DFT results

monoclinic Pt3NiGe2Si2 (Pm), -1.2% [001] uniaxial strain by PBEsol => unit cell dimension a 5.542 Å, unit-cell edge length b 7.218 Å, lattice constant c 5.919 Å, mass density 11.86 g cm⁻³, nearest-neighbor distance averaged over all atoms 2.399 Å, shortest Si–neighbor distance in the first coordination shell 2.345 Å
Ba2BiTaO6 (P4/mmm) by PBEsol => mass density 8.086 g cm⁻³, nearest-neighbor distance averaged over all atoms 2.245 Å, unit cell dimension a 4.267 Å, lattice constant c 8.579 Å, avg. NN distance at the Ba site (12 neighbors) 3.026 Å
half-Heusler TaFeSb by WC => formation energy -0.33 eV per atom
trigonal ReSSe (P-3m1), under biaxial strain of +1% in the (0001) plane by PBE+D3(BJ) => ε_zz (z normal to the (0001) plane) -0.939 %